DFT results

WIr₈ (001) surface in I4/mmm, t_film = 7.7 Å
functional: DFT (LDA)
E_vac − EF: 5.15 eV

TiSn₂S₆, Nb replacing Ti in a sheet, substitution level 1/4
functional: rev-vdW-DF2
calculated largest gap near EF: 0.379 eV
calculated energy gap between occupied and unoccupied states: 0.000 eV